Q: What does DFT-HSE06 give for monoclinic CdHgMg4S2Te3Se in Cm (1 + 1 superlattice) (remark: doubtful: the cells may differ in a second way, such as a distortion that only some of them made, so their differences needn't come from the stated change)?
A: The average bond length from Hg to its 4 closest atoms is 2.755 Å and the average bond length from Cd to its 4 closest atoms is 2.735 Å.